KSi₃As₃ (Pbam) by r²SCAN => shear modulus 21 GPa, Young's modulus of elasticity 51 GPa
Mn₃Al₂B₂ (Cmmm) by r²SCAN => shear modulus 98 GPa, Young's modulus of elasticity 231 GPa
Cu₂InBS₄ (I-4) by r²SCAN => shear modulus 39 GPa, Young's modulus of elasticity 102 GPa
Li₂Mn₃O₇ (P-1) by r2SCAN+U => shear modulus 57 GPa, Young's modulus of elasticity 143 GPa
TlSc₄S₃ (P6₃/mmc) by r²SCAN => shear modulus 51 GPa, Young's modulus of elasticity 129 GPa
Ti₄AlGe₆Si (I-4m2) by r²SCAN => shear modulus 92 GPa, Young's modulus of elasticity 220 GPa
GdThBi2 (R-3m) by r²SCAN => shear modulus 34 GPa, Young's modulus of elasticity 86 GPa
Y3Pt (Pnma), no spin by r²SCAN => shear modulus 16.3 GPa, Young's modulus of elasticity 44.7 GPa